Calculated properties

## RbPdF$_6$(11$\bar{2}$0) surface (#166), 7.7 Å film
r²SCAN results
surface energy σ: 0.1 J/m²

## PdAl$_2$ (#225), Hg substitutional on Al (Hg$_\text{Al}$), 1 in 32
r²SCAN results
remark: doubtful
energy of substitution: 1.3 eV

## RhAu2Zn3 (P4/mmm), (110) surface, 8.6 Å film
GAM results
E$_{vac}$ − E$_F$: 4.5 eV

## Mg$_5$Pd(1 0 1) surface (#123), 12.4 Å film
r2SCAN+SOC results
density of states N(E) averaged over approximately E$_F$ ± 0.2 eV: 0.364 states/eV per atom

## Cd5S3Te2 (R3m), (11-20) surface, 4.3 Å film
optPBE-vdW results
E$_{vac}$ − E$_{VBM}$: 5.8 eV

## CaMgLa2 (P4mm), (110) surface, 7.8 Å film
r2SCAN+SOC results
remark: doubtful
density of states N(E) averaged over approximately E$_F$ ± 0.2 eV: 1.338 states/eV per atom

## Sn$_5$CdTeSe$_5$ (#8)
PET-MAD-S 1.6 (machine-learned potential) results
remark: doubtful: the cells may differ in a second way, such as a distortion that only some of them made, so their differences needn't come from the stated change
mixing energy relative to Sn$_5$CdSe$_6$ and Sn$_5$CdTe$_6$ in the C2/m structure: 4.289 meV per atom

## RbBeCl3 (Cmc21), neutral Be vacancy, 30-atom cell, from the pure elements
HSE results
remark: doubtful: it includes the strain energy of another functional's geometry
formation energy: 5.7 eV